The recoil ejection of Mo from the surface of Mo(110), with half a layer of O in threefold hollows (2×1) (kick along the outward normal to the Mo atom, which has 10 Mo-Mo and 1 Mo-O bonds to the surface and lies 1.20 Å below the highest atom, 1.12 nm² cell at 0 K, one trajectory after a recoil of 9.246 eV) was studied in r²SCAN molecular dynamics, where its restoring force on Mo at 122.28 fs equals 1.76 eV/Å, its restoring force on Mo at 161.28 fs equals 0.67 eV/Å, its restoring force on Mo at 206.28 fs equals 0.27 eV/Å and its restoring force on Mo at 260.28 fs equals 0.16 eV/Å.